Simulation summary

HSE06 predicts that an oxygen–sulfur defect pair (O_P–S_P) in cubic indium monophosphide (F-43m) (charge +1, spin 1/2, about Cs symmetry, nucleus: In with 4 P at 2.55 to 2.58 Å, 4.39 Å from the atom with the most spin, mean of 2 alike) (remark: this charge is never the stable one) has an atomic spin population (Voronoi partitioning) of 0.012 electrons, a Ns↑ − Ns↓ in the atom's PAW sphere of 0.004 electrons, a spin-up minus spin-down p occupation in the atom's PAW sphere of 0.006 electrons and an integrated d spin density inside the atomic PAW sphere of 0.002 electrons.
DD-PBE0 on HSE06 geometries predicts that C on Al's site next to Si on Al's site in α-Al2O3 (R-3c) (charge -1, spin 1/2, about C1 symmetry, nucleus: Al with 6 O at 1.83 to 2.10 Å, 3.13 Å from the atom with the most spin) (remark: the isotropic part lacks core polarization) has a ²⁷Al isotropic hyperfine coupling constant of 12.4 MHz and a b(²⁷Al) = (A∥ − A_iso)/2 of 1.45 MHz.
r²SCAN ΔSCF predicts that an O atom (neighbours Ga at 1.85 Å (which has 4 O), Ga at 1.92 Å (4 O), Ga at 2.00 Å (4 O); 2.51 Å from the defect) at interstitial H (charge -1; as H on metal; nearest metals Zn at 1.7 Å, Ga at 1.8 Å, Ga at 2.7 Å, Zn at 2.8 Å and Zn at 3.0 Å) in amorphous Ga-Zn oxide (Ga:Zn = 1:2) (remark: not checked against measurements; a learned potential made the glass; usually not the lowest form at this charge; includes a lasting rearrangement of the glass; without the cell's charged background, about 0.2 eV higher per unit of positive charge) has an O 1s binding energy relative to the average for oxygen in the defect-free film of 0.56 eV.
PBEsol at r²SCAN's lattice predicts that an aluminum–carbon defect pair (Al_Si–C_N) in sinoite (disilicon dinitride oxide) (charge 0, C1 symmetry, local vibrational mode: the only one, in a phonon gap) (remark: its lab check passed, but had no case like this) has a ν_harm of 845 cm^-1.
HSE06 gives an O vacancy with added F near the interface of Al2O3 on 4H-SiC(0001) (0.8 Å into the amorphous Al2O3 from interface 1, the Si face, (0001), of 4H-SiC against Al2O3) (remark: one site in one model; a metastable level; includes a wider rearrangement of the stack; this method missed its lab check) a thermodynamic transition level ε(0/-1) relative to the 4H-SiC valence band maximum of 2.26 eV.
PBE0-D3(BJ) on r²SCAN+rVV10 geometries predicts that one Ne atom in MgSiO₃ glass (site of lowest insertion energy in one supercell, nearest atom of the unperturbed glass 2.33 Å from its center, tightest contact Ne–O 2.54 Å) (remark: not checked against measurements; a learned potential made the glass) has a solution energy (relative to the free gas, negative if bound) of 0.22 eV.
rev-vdW-DF2 with HSE06 band edges predicts that a bismuth dopant on a selenium site (Bi_Se) in MgZn₇Se₈ (F-43m) (ordered alloy, 16e, Zn×4 at 2.47 Å on average, atoms exchanged with elemental reservoirs) (remark: not checked against measurements) has a formation energy (EF = Eg/2) of 3.10 eV and a defect charge state q (EF at midgap) of 0.00 e.
binary-encounter-Bethe (BEB) theory on G0W0 levels//ωB97X-D3(BJ) gives gaseous MoHCl2 (name: dichlorohydridomolybdenum) (remark: not checked against measurements) a rate coefficient for ionization by electron impact (Maxwell–Boltzmann distribution, k_BT_e = 2 eV) of 3.6e-16 m³/s, a rate coefficient for ionization by electron impact (Maxwell–Boltzmann distribution, k_BT_e = 3 eV) of 3e-15 m³/s, a rate coefficient for ionization by electron impact (Maxwell–Boltzmann distribution, k_BT_e = 5 eV) of 2e-14 m³/s and a rate coefficient for ionization by electron impact (Maxwell–Boltzmann distribution, k_BT_e = 10 eV) of 9.7e-14 m³/s.
BEEF-vdW on rev-vdW-DF2 geometries predicts that an ordered monolayer of the thiol C4H10S (R-SH → RS* + ½ H2, R = butyl) on bare TiC(100) (3.57 molecules per nm², 1 per cell) (remark: this kind of calculation missed its lab check; such changes were mostly too negative) has a work function change upon coating of -1.65 eV.
r²SCAN+rVV10//rev-vdW-DF2 predicts that the reaction MoH2Cp2* + H* → MoH2(Cp)* + CpH* on Mo(110) (remark: this method puts whole depositions too far uphill; an adsorbate's ring lies on the surface, and has nearly left its metal) has a reaction energy with each species adsorbed separately of 0.35 eV.
r²SCAN with HSE06 band edges gives interstitial Si in Zn2SnO4 (P4122) (in the growth that favours it most, with chemical potentials relative to the elements of -3.68 eV for Si) (remark: a lower state may be missing; the guest may have taken a host atom's site; an unsure finite-size correction; not checked against measurements) a charge-state +4 formation energy (EF at the VB maximum) of -6.62 eV and a formation energy (EF = Eg/2) of -0.08 eV.
HSE06 (partly with r²SCAN force constants) + T-matrix gives interstitial Mg in ZnInGaO4 (R3m) (ordered model, charge +2) (remark: not checked against measurements; the defect's scattering is probably a little low; a charged defect's resonance can depend on the cell's size; the real, disordered material conducts heat much less well) a lowest resonant phonon-scattering frequency, sharp or broad, from the scattering phase shifts of 2.6 THz.
HSE06 gives interstitial H near the interface of SiO2 on relaxed Si0.25Ge0.75(001) (depth 8.6 Å in Si₀.₂₅Ge₀.₇₅ from interface 1, 1 Ge + 1 Si neighbours for q = +1, 1 Si for q = -1) (remark: one site in one model; this method missed its lab check) an isotropic 73Ge hyperfine splitting constant of the atom bearing the most spin density, in the 0 charge state of -100.4 MHz.
harmonic transition-state theory on r²SCAN+rVV10//rev-vdW-DF2 predicts that the surface reaction AlI(a) → Al(a) + I(a) over Al/Co-terminated CoAl(110) precovered by P at 5.5 per nm² (in-plane cell area 0.91 nm²) (remark: the same calculation in rev-vdW-DF2 missed its lab check on clean surfaces' barriers; the energy of spin polarization is rev-vdW-DF2's; the slab's lower magnetic state isn't used) has a log10(k_rev/s⁻¹) at 300 °C, per site at unit coverages of 8.7.
r²SCAN+rVV10 gives the band of the N-H stretch of NH bonded to three Al (one mode per cell) at the reacting site before the step N-H* + N-Hf(NH2)3* → (N)2Hf(NH2)2* + NH3 (earlier: HfCl4 binds at N-H and loses Cl as HCl, then NH3 replaces the grafted group's Cl with NH2, releasing HCl (three times)) on AlN(10-10), with one NH2 on each top Al and one H on each top N (0.9 nm² cell) (remark: not checked against measurements) an infrared intensity per cell for polarization perpendicular to the surface of 4.1 km/mol.
rev-vdW-DF2 gives the reaction cyclo[CCHCHCHCH]* → CHCHCHCHC* on Pt(111) (remark: not checked against measurements) a reaction energy with each species adsorbed separately of -0.52 eV.
harmonic transition-state theory on r²SCAN+rVV10//rev-vdW-DF2 predicts that W((CH₃)₃CN)* → W* + (CH₃)₃CN* on W(110) (remark: the same calculation in rev-vdW-DF2 missed its lab check on barriers; a bond is so stretched that an adsorbate may be little more than its pieces; a ligand is bound by another atom than usual) has a lg(k_fwd/s⁻¹) at 200 °C of 3.3 and a lg(k_fwd/s⁻¹) at 300 °C of 4.9.
harmonic transition-state theory on RPBE//rev-vdW-DF2 predicts that the reaction H2O* + O* → 2 OH* on Si-terminated Mo3Si(110) precovered with 11.8 O per nm² (1.35 nm² cell) (remark: the surface itself rearranges; the layer has a lower arrangement that the search missed; the layer rearranges into a higher form than its reference, and a lower one may exist) has a log10(k_rev/s⁻¹) at 300 °C, per site at unit coverages of 0.6.
ωB97X-D3(BJ) predicts that the transition state for the protolysis reaction RuF₅ + (CH₃)₂NNH₂ → Ru(CH₃N(CH₃)NH)F₄ + HF in the gas phase (doublet pathway) has a length of the forming H–F bond of 1.29 Å and a Mayer bond order of the developing hydrogen–fluorine bond of 0.35.
PBEsol predicts that antipolar orthorhombic (Pbca) Hf₀.₂₅Zr₀.₇₅O₂ doped with 12.5 cat.% La, charge-compensated by oxygen vacancies on 3.12% of the O sites (cell and ions relaxed to zero stress, single Zr₂₁Hf₇La₄O₆₂ SQS cell) (remark: not checked against measurements) has a short lattice constant of the pseudocubic cell of 5.081 Å, an intermediate pseudocubic lattice parameter of 5.157 Å and a longest edge of the pseudocubic cell of 5.285 Å.
BEEF-vdW on rev-vdW-DF2 geometries gives an ordered monolayer of the amine C8H19N (R-NH2 → RNH2*, R = octyl) on bare tetragonal SrTiO3(001), SrO-ended (remark: not checked against measurements; a small difference, which magnifies errors) an incremental reaction energy per added molecule (3.30 → 4.95 nm⁻², negative if exothermic) of -1.1 eV.
rev-vdW-DF2 predicts that Ti(0001) with subsurface interstitial N (1.9 × 10¹⁴ N atoms/cm², most stable position down to a depth of 2.15 Å) (remark: magnetic, but relaxed without spin) has a N height above the topmost atoms of the clean surface of -1.00 Å, a shortest N–Ti distance of 2.03 Å and a Bader charge on N of -1.88 e.
rev-vdW-DF2 predicts that the band of the umbrella of CH3 bonded to Si (3 modes per cell) at the reacting site after the step O-H* + SiMe3(NMe2) → O-SiMe3* + HNMe2 on α-quartz SiO₂(0001) with a geminal silanol density of 9.7 nm⁻² (in-plane cell area of 1.4 nm²) (remark: not checked against measurements; the product may have lower forms) has an infrared intensity per cell for polarization perpendicular to the surface of 15 km/mol.
r²SCAN predicts that an O atom (bonded to 1 In, 1 Ga and 1 Zn; 2.80 Å from the defect) at an O vacancy with one H 4.2 Å away (charge -1; as H on metal; the missing O was bonded to 1 In and 3 Zn; the metals nearest to the vacant site are Ga at 1.5 Å, In at 1.8 Å, Zn at 2.5 Å, Zn at 2.6 Å and Zn at 3.3 Å) in amorphous indium gallium zinc oxide with an atomic ratio of In:Ga:Zn = 1:1:4 (remark: such values missed their lab check; a learned potential made the glass; metals trap two of the electrons, and in HSE06 such forms are almost never as stable as charge +1) has a C_Q(¹⁷O) of 5.17 MHz and a ηQ of 0.46.